film of LaMg2(100) on PdSi(101) by r2SCAN+rVV10 → work of separation 2.63 J/m², shortest distance across 2.59 Å, contact potential -2.03 eV
ordered YTe0.25Se0.75 (P63/mmc) by r2SCAN → energy of formation -1.91 eV/atom
film of Cr(100) on Cu2CdSnTe4(001) by r2SCAN+rVV10 (remark: this method failed a lab check: work of separation) → work of separation 1.95 J/m²
P-3m1 Ag2F(01-11) on I41/amd HfSiO4(100) by r2SCAN+rVV10 → shortest distance across 2.04 Å, interface dipole -0.733 eV
film of VN(100) on Al(100) by r2SCAN+rVV10 → work of separation 1.76 J/m², shortest distance across 1.98 Å, contact potential -0.610 eV
NiTeO4 (P21/c) by r2SCAN+U → shear modulus 93 GPa, Young's modulus 235 GPa
AlAs(110) on top of BaSnO3(110), lattice match 4 by r2SCAN+rVV10 with HSE06 band edges → valence offset (film less substrate) 2.29 eV, conduction offset (film less substrate) 1.68 eV
ZnO (F-43m) by r2SCAN → electronic permittivity by r2SCAN 4.49; vs experiment: ZnO (P63mc): electronic permittivity 3.7
film of In(110) on ZrSi(010) by r2SCAN+rVV10 → work of separation 1.56 J/m², shortest distance across 2.79 Å, contact potential -0.431 eV
Mg3P2O8(011) on top of monoclinic HfZrO4(102) [ferroelectric hafnia (210)], lattice match 2 by r2SCAN+rVV10 with HSE06 band edges → valence offset (film less substrate) -1.33 eV, conduction offset (film less substrate) 0.197 eV
film of Bi2Te2S(0001) on NaLuS2(0001) by r2SCAN+rVV10 → work of separation 0.335 J/m², shortest distance across 3.27 Å, interface dipole 1.73 eV
MgF2(100) on top of Sr4P2O(101) by r2SCAN+rVV10 with HSE06 band edges → valence offset (film less substrate) -6.49 eV, conduction offset (film less substrate) 1.24 eV
P6/mmm YSi2(10-11) on Pm-3n Nb3Sn(100) by r2SCAN+rVV10 → work of separation 3.17 J/m², shortest distance across 2.48 Å, contact potential 0.475 eV
BiOBr/MoTe2 van der Waals heterostructure by HSE06 with r2SCAN's spin-orbit shift → calculated lower sheet's gap 1.37 eV, calculated upper sheet's gap 3.08 eV
Fm-3m Cu(110) on R-3m CaUO4(10-11) by r2SCAN+rVV10 (remark: this method failed a lab check: work of separation) → work of separation 1.20 J/m²
film of hexagonal MoS2(0001) on BaHBr(001) by r2SCAN+rVV10 → work of separation 0.227 J/m², shortest distance across 3.31 Å, interface dipole -0.289 eV
film of Sr(0001) on Cu(111) by r2SCAN+rVV10 → work of separation 1.95 J/m², shortest distance across 2.75 Å, contact potential -2.24 eV
Aurivillius-phase BaBi2Ta2O9 (I4/mmm) by HSE06 → calculated least direct gap 3.89 eV, calculated band gap with spin-orbit coupling 3.06 eV
InSb(110) on top of SiGe(110) by r2SCAN+rVV10 with HSE06 band edges → valence offset (film less substrate) -0.0588 eV, conduction offset (film less substrate) -0.978 eV
MnFeGa intermetallic (P63/mmc) by r2SCAN → shear modulus 80 GPa, Young's modulus 203 GPa
film of TiSi2(010) [Cmcm] on Zr3GeO8(001) by r2SCAN+rVV10 → shortest distance across 1.95 Å, interface dipole -0.0593 eV
Fm-3m TaN(100) on P63/mmc C(0001) by r2SCAN+rVV10 → work of separation 0.662 J/m², shortest distance across 3.06 Å, contact potential -1.02 eV
KrF2(112) contacted by YPt3(100) by r2SCAN+rVV10 with HSE06 band edges (remark: this method failed a lab check: a barrier's change between two metals on one substrate) → electron barrier 0.468 eV, hole barrier 4.18 eV
LaLu0.25In0.75O3/KNb0.25Ta0.75O3 heterojunction grown on PrScO3(001) by a dielectric-dependent hybrid+SOC → hole barrier from the first layer into the second 0.192 eV, calculated first layer's gap 5.25 eV, calculated second layer's gap 3.36 eV